Computed values

According to DFT-r2SCAN, CuPtNi2Al2 intermetallic [Amm2] has a longest center-to-vertex distance in the Cu coordination polyhedron of 2.658 angstrom.
At the DFT-r2SCAN level, Ag8Cu [C2/m] (+1.5% biaxial strain in the (100) plane) shows a longest center-to-vertex distance in the Cu coordination polyhedron of 3.100 angstrom and a (100) out-of-plane strain of -1.383 %.